DFT results

Ta8Nb5 (P-1), neutral Ta-on-Nb antisite (site 3 of 3), 26-atom cell by GGA-PBEsol => N(E) within ~0.4 eV of EF 1.299 states/eV per atom
NbW2Ge2Si4(110) (#107), slab thickness = 4.6 Å by HSE => theoretical bandgap 0.00 eV
michenerite (PdBiTe) by r²SCAN => enthalpy of formation -0.35 eV/atom
Zr3TiTe8 (#12), neutral fluorine interstitial, 24-atom supercell by rVV10 => N(E) within ~0.4 eV of EF 0.372 states/eV per atom